Computed values

Na3In3SeS5 (space group P31m), at 1.5 GPa; r²SCAN (remark: without LO-TO splitting); maximum zone-center phonon frequency (no LO-TO splitting): 290 1/cm